Computed values

| formula | symmetry | theory | result |
|---|---|---|---|
| cerium protactinium molybdenum oxide CePaMoO6 | P-31c, No. 163 | r²SCAN+U | N_V (300 K) 1.2e+21 cm⁻³; energy offset ΔE to the next same-spin valence band 0.00 eV; energy separation between the spin-up and spin-down valence-band maxima 1.31 eV |
| Ir-Pd compound Ir8Pd | I4/mmm, No. 139 | DFT-r2SCAN | volume per atom 14.3 Å³ per atom |
| ordered Ba0.2Ca0.8Pd | P4/mmm, No. 123 | DFT-r2SCAN | E_form -0.61 eV per atom |
| Na2TlPSe4 | P-421c, No. 114 | r²SCAN+rVV10 | shortest P–Se distance 2.22 Å; shortest Na–Se distance 2.90 Å; shortest Tl–Se distance 3.33 Å |
| Mg-Co-Ga compound Mg3Co2Ga3 | Pnma, No. 62 | DFT-r2SCAN | volume per atom 16.6 Å³ per atom |
| Ba3Bi2(PO4)4 | C2/c, No. 15 | DFT-r2SCAN | mean atoms-in-molecules (AIM) basin volume for Ba 23.8 Å3; mean atoms-in-molecules (AIM) basin volume for Bi 18.8 Å3; mean atoms-in-molecules (AIM) basin volume for P 2.8 Å3; mean atoms-in-molecules (AIM) basin volume for O 15.6 Å3 |
| copper tin fluoride Cu3SnF8 | C222, No. 21 | r²SCAN+U | calculated band gap of the insulating spin channel 1.22 eV |
| francium sodium chloride FrNaCl2 | P4/nmm, No. 129 | r²SCAN+rVV10 shifted to the HSE06 gap | absorption threshold for vertical transitions at α = 1 μm⁻¹ 6.01 eV; calculated absorption onset energy minus bandgap 0.07 eV; absorption threshold for vertical transitions at α = 10 μm⁻¹ 7.06 eV; α at 589 nm (direct transitions only) 0.00 per μm; theoretical maximum power conversion efficiency of a 0.5 μm thick solar cell from direct absorption 0.0 % |
| Ba3Ce2(CO3)5F2 | C2/m, No. 12 | r²SCAN+U | pressure derivative of the band gap -7.4 meV/GPa; calculated derivative of the band gap with respect to ln V 0.53 eV; calculated logarithmic volume derivative of the minimum direct bandgap 0.52 eV; d ln μ/d ln V of the magnetic moment μ 0.02; bulk modulus under hydrostatic loading 72.7 GPa |
| Sc2Rh5GeB2 | P4/mbm, No. 127 | DFT-r2SCAN | maximum ρλ over the transport axes 93.6 ×10⁻¹⁶ Ω m² |
| lithium actinium iridium oxide LiAc2IrO6 | R-3, No. 148 | DFT-r2SCAN | calculated VBM–CBM gap 0.08 eV |
| C15H15Br2NO4 | P-1, No. 2 | r²SCAN+rVV10 | C 2p orbital occupancy per atom 2.7; mean energy of the filled carbon 2p states measured from the valence band edge -5.07 eV; H 1s orbital occupancy per atom 0.7; mean energy of the filled hydrogen 1s states measured from the valence band edge -5.04 eV; O 2p orbital occupancy per atom 4.4; mean energy of the filled oxygen 2p states measured from the valence band edge -4.03 eV |
| ruthenium tin phosphide Ru2SnP | Pmmn, No. 59 | DFT-r2SCAN | Ru 4d PDOS at E_F (states/eV/Ru atom) 0.77; Sn 5s PDOS at E_F (states/eV/Sn atom) 0.041; Sn 5p PDOS at E_F (states/eV/Sn atom) 0.23; P 3p PDOS at E_F (states/eV/P atom) 0.078 |
| Ca2AgSbS4 | Fmm2, No. 42 | DFT-r2SCAN | Ag 4d orbital occupancy per atom 9.9; mean energy of the filled silver 4d states measured from the valence band edge -3.48 eV; Sb 5s orbital occupancy per atom 1.8; mean energy of the filled antimony 5s states measured from the valence band edge -8.89 eV; Sb 5p orbital occupancy per atom 2.5; S 3p orbital occupancy per atom 5.1 |
| titanium iron nitride Ti3Fe3N | Fd-3m, No. 227 | DFT-r2SCAN | volume per atom 12.3 Å³ per atom |
| Pd-Ga compound Pd2Ga | Pnma, No. 62 | DFT-r2SCAN | incompressibility 166 GPa |
| C10H24GaN3 | P-1, No. 2 | r²SCAN+rVV10 | E(VB) − E(VB−1) 0.03 eV |
| Ti4FeRh3 | P4/mmm | DFT-r2SCAN | principal EFG component V_zz at the Fe site 2.31 ×10²¹ V/m²; EFG asymmetry parameter η at the Fe site 0.00 |
| Ba-Mg-Sn compound BaMgSn3 | I-4m2, No. 119 | DFT-r2SCAN | real dielectric function ε_1(633 nm) -0.50; optical dielectric constant (imaginary part, 633 nm) 28 |
| CsGeAt3 | R3m, No. 160 | r²SCAN+rVV10 | energy above the convex hull 0.0 meV per atom; density 6.14 g cm⁻³; formation energy with SOC -0.659 eV per atom |
| C18H15NO4 | P-1, No. 2 | r²SCAN+rVV10 | electron effective mass m_e* at 4° from a 1.0 m_e; electron effective mass at 2° from the b axis 5.5 m_e; effective mass of electrons along the ab-plane normal 17 m_e |
| Ba3Pd2Au2Ge4 | Immm | DFT-r2SCAN | Im ε_inter at ħω = 0.5 eV 38; Im ε_inter at ħω = 0.75 eV 17; Im ε_inter at ħω = 1 eV 18; Im ε_inter at ħω = 1.25 eV 31; Im ε_inter at ħω = 1.5 eV 26; Im ε_inter at ħω = 2 eV 9.2 |
| Ti-V-Fe compound TiVFe4 | F-43m, No. 216 | DFT-r2SCAN | free-carrier plasma energy without interband screening 3.49 eV; lowest plasmon frequency 9.54 eV; plasmonic quality factor −ε_1/ε_2 at 633 nm 0.19; solar energy absorption of an opaque layer 38 %; luminous transmittance T_lum for a 10 nm thin film 19 %; average interband ε₂ between 800 and 2500 nm 47 |
| ScMg2Pd2Ga | Pmc21 | DFT-r2SCAN | Im ε_inter at ħω = 0.5 eV 110; Im ε_inter at ħω = 0.75 eV 63; Im ε_inter at ħω = 1 eV 38; Im ε_inter at ħω = 1.25 eV 27; Im ε_inter at ħω = 1.5 eV 24; Im ε_inter at ħω = 2 eV 17 |